Calculated properties

With GGA-PBEsol, we obtain for SbIn3Te6 (space group P2_1/m, no. 11) a hole mass (harmonic mean over directions) of 0.549 m_e.
With GGA-PBEsol, we obtain for Sc2Y2GaN5 (space group R-3m, no. 166) (remark: doubtful: the gap is so narrow that the bands may be inverted) a hole mass (harmonic mean over directions) of 0.539 m_e.
Calculations on Ba6SnO8 (space group Fm-3m) with GGA-PBEsol (remark: doubtful) yield a hole mass (harmonic mean over directions) of 1.050 m_e.
With mBJ, we obtain for C10H22 (space group P-1) (at 1 GPa) (remark: doubtful) a hole mass (harmonic mean over directions) of 4.481 m_e.